Simulation summary

At the r2SCAN on r2SCAN+rVV10 geometries level, a surface O atom (bonded to Si, and to Mo of the adsorbate; level with the adsorbate-free surface's top heavy atom; one of 2 alike) beside the adsorbed product of the step O-H* + O-MoO2Cl* → (O)2MoO2* + HCl (earlier: MoO2Cl2 binds at O-H and loses Cl as HCl) on (OH + H)/Si(100)-(2×1) (one pair per dimer, all OH on one side of the row) (adsorption density 0.85 nm⁻²) (remark: the product may have lower forms; less sure, as electrons probably drifted into a level that the hole pulls down) shows a Bader charge of O with the core hole (hole charge included) of -0.83 e.
According to optB88-vdW//rev-vdW-DF2, RuH(PF₂)₂(PF₃)₂* dissociation into RuH(PF₂)₂(PF₃)* and PF₃* on Ru(0001) (remark: the same calculation in rev-vdW-DF2 missed its lab check; a bond is so stretched that an adsorbate may be little more than its pieces; the barrier may be far too high, as the path may not begin at the reactant's lowest pose; the path may not begin at the reactant's pose) has an energy barrier for the surface reaction from the adsorbed initial state of 0.48 eV.
According to r2SCAN ΔSCF on r2SCAN+rVV10 geometries, a Se atom (in C6H17HfN2Se; bonded to H and Hf; accepting an H bond from O) of the adsorbed product of the step O-Hf(NEtMe)3* + H2Se → O-Hf(NEtMe)2(SeH)* + HNEtMe (earlier: Hf(NEtMe)4 binds at O-H and loses NEtMe as HNEtMe) on α-cristobalite SiO₂(101) with 4.9 Q³ silanols/nm² (adsorption density 0.61 nm⁻²) (remark: not checked against measurements; the product may have lower forms) has an EB(Se 3d5/2) − EB(Se 3d5/2 of Se bonded to 2 H in gas-phase H₂Se) of -2.52 eV, an initial-state Se 3d5/2 chemical shift referenced to Se bonded to 2 H atoms in the free H₂Se molecule of -0.78 eV and a screening contribution to the Se 3d5/2 binding energy shift with respect to Se bound to 2 H atoms in gaseous H₂Se of -1.74 eV.
According to HSE06-D3(BJ)//r2SCAN+rVV10, the reaction N-H* + HfCp2Me2 → N-Hf(C5H5)2Me* + CH4 (HfCp2Me2 = bis(cyclopentadienyl)dimethylhafnium) on amorphous Si3N4 with 4.3 NH2 and 4.3 NH per nm² (1.16 nm² cell) (remark: not checked against measurements; its edge-sharing tetrahedra may be unusually reactive; one patch of a glass that a learned potential made; the slab has a lower form) has an E(adsorbed products) − E(separated reactants) of -2.18 eV, an E(separated products) − E(separated reactants) of -1.97 eV and an energy cost of desorbing the volatile by-product of 0.21 eV.
At the LAK on r2SCAN geometries level, an In atom (neighbours O at 2.08, 2.13, 2.27, 2.29 and 2.32 Å; H at 1.95 Å; nearest metal Zn at 3.18 Å; 1.95 Å from the defect) at an O vacancy holding one H (charge +1; as H on metal; the missing O was bonded to 4 In; nearest metals In at 2.1 Å, In at 2.3 Å, In at 2.3 Å, In at 2.5 Å and Ga at 3.5 Å) in a-InGaZnO (In:Ga:Zn = 3:1:2) (remark: such values missed their lab check, which had only other elements; a learned potential made the glass) shows a quadrupole coupling constant C_Q of ¹¹⁵In of 254 MHz and a quadrupole asymmetry parameter η of 0.70.
According to ωB97M-V without VV10//ωB97X-D3(BJ), gaseous IF (name: iodine monofluoride) (remark: not checked against measurements) has an orientationally averaged static electronic polarizability of 5.11 Å^3.
At the scalar-relativistic CCSD(T) level, an isolated pair of neutral Ba and Lu atoms (lowest electronic state found, relative to the separate atoms) (remark: not checked against measurements; less sure, as one determinant describes the pair poorly) shows a pair potential V(r) at r = 2 Å of 7.620 eV and a pair potential V(r) at r = 2.8 Å of 0.206 eV.
At the rev-vdW-DF2 level, the reaction Mo(N(CH3)2)4* → Mo(N(CH3)2)3* + N(CH3)2* on Mo(110) precovered with 4.6 NH per nm² (1.75 nm² cell) shows a length of the breaking Mo-N bond in the transition state of 2.90 Å, a ν_imag of the transition state (magnitude, slab frozen) of 70 cm⁻¹, a net atomic Bader charges summed over the adsorbate in the transition state of -1.02 e and a ZPE(TS) − ZPE(reactant state) of 0.02 eV.
According to CCSD(T)//ωB97X-D3(BJ), the gas-phase dissociation AsH2(SMe) → AsH2 + SMe (remark: not checked against measurements) has a dissociation energy at 0 K of 2.41 eV.
According to DFT-LDA, Ti-doped polar orthorhombic ZrO₂ (Pca2₁) with Ti on 6.25% of cation sites (coherent with the (111) plane of the polar phase at +3% biaxial strain, in its own most stable orientation, one SQS supercell (Zr₃₀Ti₂O₆₄)) (remark: not checked against measurements; the best-oriented polar phase is strongly distorted) has a min(apc, bpc, cpc) of 5.053 Å, an intermediate-length cell edge in the pseudocubic setting of 5.056 Å and a largest pseudocubic lattice parameter of 5.276 Å.
At the r2SCAN meta-GGA level, the Al_Cu-O_i pair in Cu (Fm-3m, no. 225) (108-site supercell, pair separation 4.05 Å, 1 common host neighbor, O coordinated by 6 Cu) shows a closest O-Cu contact of 1.96 Å.
According to r2SCAN meta-GGA, decohesion between adjacent (100) planes in TiN (Fm-3m, no. 225) (cleaved between atomic layers 2.12 Å apart, each surface terminated by both Ti and N) (remark: not checked against measurements) has a relaxed work of separation W_sep in the 1×1 surface cell (both surfaces combined) of 2.97 J m⁻², an unrelaxed work of separation (both surfaces combined) of 3.60 J m⁻², a critical cleavage stress σc for rigid separation of 31.9 GPa, an opening displacement at peak traction of 0.39 Å and an unrelaxed work of separation per bond broken of 1.01 eV.